We ran DFT (PBE) on Sc5In2N7 [I4/mmm] (+2% biaxial strain in the (110) plane, other dimensions held) (remark: doubtful: the gap is so narrow that the bands may be inverted) and found that its conduction-band effective mass is 0.26 m0.

We ran vdW-DF-cx on Ba2ZrTiO6 [Pmm2, orthorhombic] and found that its conduction-band effective mass is 0.69 m0.

When AlSb [F-43m] (-1.5% biaxial strain in the (001) plane) is calculated with DFT (LDA), the conduction-band effective mass is 0.30 m0. When unstrained AlSb (F-43m) is measured, the electron mass is 0.3 m_e (approximate).

We ran rev-vdW-DF2 on B2Te3 [R-3c, rhombohedral] and found that its conduction-band effective mass is 0.19 m0.

We ran GLLB-SC on HfTiGe2O8 [Pm, monoclinic] (uniaxially strained by +2.4% along [010], zero transverse strain) (remark: doubtful) and found that its conduction-band effective mass is 6.34 m0.

When W4SeS7 [Cm] (-0.8% biaxial strain in the (100) plane) is calculated with DFT (PBE) (remark: doubtful), the conduction-band effective mass is 0.48 m0.

We ran DFT (PBE) on ZrHf3O8 [Cm, monoclinic] and found that its conduction-band effective mass is 3.32 m0.

When Pb3ZrTi2O9 [P4mm, tetragonal] is calculated with DFT (PBE), the conduction-band effective mass is 0.97 m0.

We ran DFT (r2SCAN) on Ba4HfZrTi2O12 [Amm2, orthorhombic] (+1% biaxial strain parallel to (100)) and found that its conduction-band effective mass is 0.89 m0.

When hexagonal gallium monophosphide is calculated with r2SCAN+D3(BJ)-ATM (remark: doubtful), the conduction-band effective mass is 0.19 m0. Measurements on GaP (F-43m) find an electron mass of 0.25 m_e (n-type, cyclotron mass, B along [100], pulsed-field cyclotron resonance).

When Ge3Sn3N8 [Pm, monoclinic] is calculated with DFT (PBEsol), the conduction-band effective mass is 0.16 m0.

We ran DFT (r2SCAN) on MgIn2SiO6 [I4/m, tetragonal] and found that its conduction-band effective mass is 0.26 m0.

We ran revTPSS on Ge3SiO8 [P2/m] (+2% biaxial strain in the (100) plane) and found that its conduction-band effective mass is 0.24 m0.

We ran DFT (r2SCAN) on InAlO3 [R3m, rhombohedral] and found that its conduction-band effective mass is 0.28 m0.

We ran DFT (PBEsol) on Mg4GeSiO8 [P3m1, trigonal] (under uniaxial strain of +0.8% in the [0001] direction) and found that its conduction-band effective mass is 0.41 m0.

We ran rev-vdW-DF2 on CdSnO2 [P4mm, tetragonal] and found that its conduction-band effective mass is 0.38 m0.